Computed values

We ran r2SCAN+rVV10 on an isolated slab with 6 metal-atom layers built from bulk ferroelectric Pca21 HfO$_2$ in the (111) orientation (c-axis polarization, 1×2 cell (90 Å²) containing 1 O vacancy and 2 Y in place of Hf, the dopants in the outermost cation plane on the P− side, with 2 OH⁻ adsorbed on P+ and 2 H⁺ on P−) (remark: not checked against measurements) and found that its doping reaction energy (reactant: bixbyite Y$_2$O$_3$, by-product: monoclinic HfO$_2$) is -0.721 eV per Y.
We ran HSE06 ΔSCF on r2SCAN+rVV10 geometries on a surface Zn atom (bonded to 4 O; 1.4 Å below the adsorbate-free surface's top heavy atom) beside the adsorbed product of the step O-ZnEt* + OH → O-Zn(OH)* + Et (earlier: ZnEt2 binds at O-H and loses Et as C2H6) on hydroxylated wurtzite ZnO(0001), with 5.6 bridging OH per nm² (coverage 0.92 per nm²) (remark: its lab check passed, but had no case like this; the slab has an unscreened polarization field; the slab's own field lowers the top's lines by roughly 0.2 eV against the substrate's; its calibration, in a metal, may not carry over; the product may have lower forms) and found that its Zn 2p3/2 BE (vs. E$_{vac}$ of the adsorbate-free surface, one-point calibration to experiment) is 1024.84 eV.
When La replacing Al in Al1 Mo3 (Pm$\bar{3}$n) (element-rich limits at μ$_i$ = μ$_i$(pure element) or where a vacancy formation energy reaches zero, other compounds neglected) is calculated with r²SCAN (remark: not checked against measurements), the heat of solution of bulk lanthanum at the Mo-rich limit is 4.65 eV and the heat of solution of bulk lanthanum at the Al-rich limit is 5.68 eV.
We ran r²SCAN on an O atom (bonded to 2 In and 1 Zn; 3.83 Å from the defect) at an O vacancy holding one H (charge +1; as H on metal; the missing O was bonded to 3 In; nearest metals In at 2.1 Å, In at 2.2 Å, In at 2.6 Å, Ga at 2.7 Å and Ga at 3.2 Å) in In-Ga-Zn oxide (amorphous, 2:1:3 metal atomic ratio) (remark: such values missed their lab check; a learned potential made the glass) and found that its ¹⁷O quadrupolar coupling constant C_Q is 4.60 MHz and its asymmetry parameter of the nuclear quadrupole interaction is 0.65.
When the O–O complex ($\mathrm{O_{N}}$–$\mathrm{O_{N}}$) in h-boron nitride (P6$_3$/mmc) (experimental lattice parameters, q = +1, S = 1/2, approximately Cs symmetry) is calculated with HSE06, the sum of B atomic spin populations is 0.79 electrons, the sum of N atomic spin populations is 0.11 electrons and the sum of O atomic spin populations is 0.10 electrons.
When gas-phase TeCl⁺ production via e⁻ + TeCl(NiPr$_2$) → TeCl⁺ + NiPr$_2$ + 2e⁻ is calculated with B2GP-PLYP-D3(BJ)//ωB97X-D3(BJ) (remark: not checked against measurements), the thermochemical onset at 0 K is 10.87 eV.
When the protolytic elimination of CH$_4$ from SiI(CH$_3$)$_3$ + HI to form SiI$_2$(CH$_3$)$_2$ in the gas phase is calculated with ωB97X-D3(BJ), the entropy of reaction at 298 K and 1 bar is -4.7 J/(mol K) and the zero-point energy correction to the reaction enthalpy is 9.3 kJ/mol.
When Ge solute in trimolybdenum silicide (Mo$_3$Si) (Pm$\bar{3}$n) (element-rich limits at μ$_i$ = μ$_i$(pure element) or where a vacancy formation energy reaches zero, other compounds neglected) is calculated with PBEsol on r2SCAN geometries (remark: the same calculation in r2SCAN missed its lab check; this route is in doubt), the equilibrium activation energy for diffusion by the Mo vacancy mechanism, relative to its most stable site (Mo-rich limit) is 6.68 eV and the activation energy for Mo-vacancy-mediated diffusion at equilibrium under Si-rich conditions, referenced to the most stable site is 4.22 eV.
When an O vacancy holding one H (charge 0; as H on metal; the missing O was bonded to 2 In, 1 Ga and 1 Zn; nearest metals Ga at 1.8 Å, In at 2.0 Å, In at 2.5 Å, Zn at 2.6 Å and In at 3.2 Å) in low-density a-InGaZnO$_4$ (ρ = 5.53 g/cm³) is calculated with r²SCAN (remark: not checked against measurements; a learned potential made the glass; this form is never the stable one in HSE06), the rms width of the whole ESR spectrum from In, Ga and H hyperfine coupling is 438.0 mT, the standard deviation of the full EPR spectrum due to In, Ga and H hyperfine splittings excluding the largest-contributing nucleus is 13.0 mT and the spin participation ratio (as a fraction of a cell of about 170 atoms) is 0.041.
We ran rev-vdW-DF2 on subsurface interstitial N under the W(100) surface (1.2 N atoms/nm², most stable site up to 2.15 Å deep) and found that its vertical position of N above the clean surface's outermost atoms is -2.80 angstrom, its nearest N–W separation is 1.99 angstrom and its partial charge on N from Bader analysis is -1.51 e.
We ran ωB97M-V/SMD//B3LYP-D4 on GeH(GeH$_3$)$_2$-GeH$_3$ as a germanium cluster model, Ge-Ge bond oxidized by H$_2$O$_2$(aq) with NH$_3$(aq) (3 extra explicit H2O, preassociated etchant at 1 mol/L, concerted oxidation) (remark: this method missed its lab check) and found that its ΔG(separated reactants → reactant complex) at 25 °C is 21.5 kJ/mol, its transition-state Gibbs free energy relative to separated reactants, formation of 2 Ge-O bonds with Ge-Ge and O-O cleavage at 25 °C is 145.4 kJ/mol and its ΔG of the product complex vs. separated reactants (25 °C) is -318.4 kJ/mol.
We ran LDA on Na+In co-substituted rocksalt ZnO (cation-site fractions: 16.7% Na, 16.7% In) (zero pressure, one Zn$_{32}$Na$_8$In$_8$O$_{48}$ SQS) (remark: not checked against measurements) and found that its unit-cell parameter a is 4.323 angstrom.
We ran LAK ΔSCF on r2SCAN geometries on the O atom (of those within 4 Å) whose 1s level changes most at interstitial H (charge -1) in In-Ga-Zn oxide (amorphous, 3:1:1 metal atomic ratio) (remark: not checked against measurements; a learned potential made the glass; some sites aren't minima in HSE06; some sites include a lasting rearrangement of the glass; most sites probably have a lower form) and found that its 1σ width of the O 1s core-level shift (CLS) distribution for 32 sites is 0.40 eV.
When the etch step (*NH)3SiF + HF(g) + NH3(g) → (*NH)2SiF2 + *NH2 + NH3(g) (HF breaking the Si-N back bond, with NH3 as the proton's relay; NH in place of three of the site's O neighbours) on α-cristobalite SiO$_2$(101) with a single-silanol density of 4.9 × 10^14 cm⁻² (1.63 nm² supercell) is calculated with r2SCAN+rVV10 (remark: the saddle covers only a later part of the step; the saddle covers only part of the step), the ΔE$_{ZPE}$ for the barrier measured from the adsorbed state is -0.03 eV and the zero-point energy correction to the transition-state energy, relative to the separated reactants is 0.19 eV.
We ran r²SCAN on interstitial Pt in Dy2O3 (Ia-3) and found that its nearest-neighbour Pt–O distance, charge state +4 is 2.07 angstrom, its nearest-neighbour Pt–O distance, charge state 0 is 1.97 angstrom and its nearest-neighbour Pt–Dy distance, charge state -2 is 2.53 angstrom.
When a recoiling Sb atom in Sb2Te3 (tetradymite structure, bonded to 6 Te, 140-atom cell at 0 K, at r2SCAN+rVV10's lattice, kicked along [-0.49 -0.51 1 -0.26], 24° from pointing at a bonded neighbour, on a line that passes 1.3 Å from the Te atom 2.9 Å ahead, one trajectory after a recoil of 13.1 eV) is calculated with r2SCAN molecular dynamics, the PKA displacement at t = 7.67 fs is 0.35 angstrom, the PKA displacement at t = 10.16 fs is 0.46 angstrom, the PKA displacement at t = 15.21 fs is 0.68 angstrom, the PKA displacement at t = 23.13 fs is 1.02 angstrom, the PKA displacement at t = 35.79 fs is 1.44 angstrom and the PKA displacement at t = 52.66 fs is 1.78 angstrom.
When the reaction SiH3CH3* → SiH2CH3* + H* on Si-terminated tetragonal WSi2(112) precovered with 6.4 Br per nm² (1.24 nm² cell) is calculated with r2SCAN+rVV10//rev-vdW-DF2 (remark: the same calculation in rev-vdW-DF2 missed its lab check on clean surfaces' barriers; the surface itself rearranges; the layer has a lower arrangement that the search missed), the activation energy from the adsorbed reactant is 0.71 eV.
We ran optB88-vdW on rev-vdW-DF2 geometries on an ordered monolayer of the carboxylic acid C7HF5O2 (R-COOH → RCOO* + ½ H2, R = pentafluorophenyl) on clean Al(111) single-crystal surface (remark: not checked against measurements; a thicker slab binds a little more weakly; a small difference, which magnifies errors) and found that its differential reaction energy per molecule from 2.90 to 3.63 molecules/nm² (negative = favorable) is -3.3 eV and its differential reaction energy per molecule from 3.63 to 4.15 molecules/nm² (negative = favorable) is -3.1 eV.
We ran PBEsol on Ruddlesden-Popper Sr5Ti4O13 with 1 La for Sr and 1 Al for Ti in 2 formula units (lowest arrangement found, stress-free, space group P1, the ideal Ruddlesden-Popper cell's axes a ≤ b) (remark: the same calculation in PBEsol on the r2SCAN+rVV10 structure missed its lab check) and found that its ε$_∞$,aa is 5.57, its b-axis optical permittivity is 5.62 and its electronic (ion-clamped) permittivity along c is 5.42.
When an F atom (bonded to W; one of 3 alike) of intact adsorbed WF6 on HfO$_2$ (amorphous, 6.7 surface F per nm²) (at a coverage of 0.84/nm²) is calculated with HSE06 ΔSCF on r2SCAN+rVV10 geometries (remark: its lab check passed, but had no case like this; one small patch, and a learned potential made the glass; the surface is metastable, as it has a lower form; a bond of the surface opens), the F 1s BE (vs. E$_{vac}$ of the adsorbate-free surface, one-point calibration to experiment) is 690.83 eV.
We ran DD-PBE0 on F_O in amorphous In-Ga oxide (In:Ga = 2:1) (O site, d(O–Ga) = 1.87, 1.89 Å and d(O–In) = 2.41, 2.47 Å in the defect-free cell, E$_F$ = E$_{CBM}$, chemical potentials from ½F$_2$ and ½O$_2$) (remark: a learned potential made the glass; not checked against measurements; one site in one model; includes a lasting rearrangement of the glass) and found that its E$_{form}$, charge state +1 is -0.11 eV.
When Ni on Ti's site in rutile TiO2 (P42/mnm) (charge -1, spin 1/2, about C2h symmetry, nucleus: O with 2 Ti at 1.87 Å and 1 Ni at 2.05 Å, 2.05 Å from the atom with the most spin, mean of 2 alike) is calculated with r2SCAN on HSE06 geometries (remark: in a test radical the isotropic part was over 25% off the all-electron value), the isotropic ¹⁷O HFCC is -61.0 MHz and the anisotropic part b of the ¹⁷O hyperfine interaction (A∥ = a$_{iso}$ + 2b) is -8.22 MHz.
We ran ωB97M-V/SMD//B3LYP-D4 on the first intermediate in the aqueous cleavage of the Si-O bond of Si(OH)3-OH by water (helped by NH3) (3 further explicit waters, etchant at 1 mol/L, associative path; at this point: adduct) and found that its Si(central)–O(leaving) Wiberg index is 0.67, its IAO partial charge of the central Si is 1.88 e and its IAO atomic charge on the departing O atom is -0.89 e.
We ran PBE0-D3(BJ)//ωB97X-D3(BJ) on the exchange reaction WO$_2$(C$_2$H$_5$)Cl(g) + Zn(C$_2$H$_5$)$_2$(g) → WO$_2$(C$_2$H$_5$)$_2$(g) + Zn(C$_2$H$_5$)Cl(g) (remark: not checked against measurements) and found that its Δ$_r$H(298 K) is -28.0 kJ/mol.
When the etch step *NH2 + *NH → *N + NH3(g) (NH3 forming from NH2 and a neighbouring NH; once the site has reacted with 3 HBr) on clean (0001)-oriented β-Si$_3$N$_4$ surface (cell area 1.50 nm²) is calculated with HSE06-D3(BJ)//r2SCAN+rVV10 (remark: not checked against measurements; the initial surface may have a lower form; the surface is metastable, as it has a lower form), the E$_{act}$ is 1.07 eV, the reverse barrier height measured from the adsorbed product state is 1.49 eV and the overall activation barrier including desorption (largest uphill energy difference from any state to a later one) is 2.19 eV.
We ran PBEsol on the band of the symmetric Hf-O stretch of O bonded to Hf and Si (mixed with the Si-O stretch of O bonded to Hf and Si; one mode per cell) at the reacting site after the step O-H* + O-HfCl3* → (O)2HfCl2* + HCl (earlier: HfCl4 binds at O-H and loses Cl as HCl) on Si(100)-2×1 saturated with one OH and one H per dimer (OH groups aligned on one side of the row) (1.2 nm² surface cell) (remark: not checked against measurements; the product may have lower forms; rough, from few k-points) and found that its infrared band strength per cell, summed over the two in-plane axes is 30 km/mol.
When the Ga–La complex ($\mathrm{Ga_{Zr}}$–$\mathrm{La_{Zr}}$) in baddeleyite (zirconium(IV) oxide) (charge -1, spin 1/2, about C1 symmetry, nucleus: Zr with 7 O at 2.07 to 2.22 Å, 2.18 Å from the atom with the most spin) is calculated with DD-PBE0 on HSE06 geometries (remark: this charge is never the stable one), the ⁹¹Zr quadrupole coupling constant C$_Q$ is -19.9 MHz and the spin-up minus spin-down electron count in the atom's Voronoi cell is -0.006 electrons.
When the product complex of the gas-phase protolysis Ru(MeCp)2 + HI → Ru(MeCp)I + MeCpH (singlet; MeCpH: 1-methylcyclopentadiene) is calculated with ωB97X-D3(BJ), the H–C distance (bond formed in the reaction) is 1.09 angstrom and the H-C Mayer bond order (bond formed by the reaction) is 0.94.
We ran HSE06 on Ca replacing Si in 4H-carborundum (4H polytype, charge -1, spin 1/2, on the quasi-cubic site of Si, about Cs symmetry, nucleus: Si with 4 C at 1.85 to 1.89 Å, 4.44 Å from the atom with the most spin, mean of 2 alike) and found that its spin-up minus spin-down electron count in the atom's Voronoi cell is 0.010 electrons, its l = 1 component of the spin population in the atom's PAW sphere is 0.006 electrons and its atomic d spin population ρ$_d$ (PAW sphere) is 0.002 electrons.
We ran r2SCAN-D4//ωB97X-D3(BJ) on the gas-phase oxidative addition MoCl4 + H2S → MoH(SH)Cl4 (remark: the same calculation in ωB97M-V missed its lab check on activation energies) and found that its enthalpy of activation at 298 K (singlet pathway, from separated reactants) is 84.6 kJ/mol.
When an O atom (bonded to 1 In and 2 Ga; 2.81 Å from the defect) at interstitial H (charge -1; as a hydroxyl; nearest metals In at 2.6 Å, Ga at 2.7 Å, In at 2.8 Å, Ga at 2.8 Å and In at 2.8 Å) in In-Ga-Zn oxide (amorphous, 2:2:1 metal atomic ratio) is calculated with LAK on r2SCAN geometries (remark: such values missed their lab check; a learned potential made the glass; metals trap two of the electrons, and in HSE06 such forms are almost never as stable as charge +1; includes a lasting rearrangement of the glass), the ¹⁷O quadrupolar coupling constant C_Q is 4.70 MHz.
When a Ga atom (bonded to 4 O; 2.88 Å from the defect) at interstitial H (charge +1; as a hydroxyl; nearest metals Ga at 2.4 Å, Zn at 2.6 Å, Ga at 2.7 Å, Ga at 2.9 Å and Zn at 3.0 Å) in In-Ga-Zn oxide (amorphous, 1:3:2 metal atomic ratio) is calculated with r²SCAN (remark: not checked against measurements; a learned potential made the glass; without the cell's charged background, about 0.2 eV higher per unit of positive charge; with the core hole its sign may differ), the initial-state Ga 1s core-level binding energy shift relative to the Ga average in the defect-free film is 0.05 eV and the Ga 1s binding energy shift in the initial-state approximation, relative to the same atom without the defect is 0.14 eV.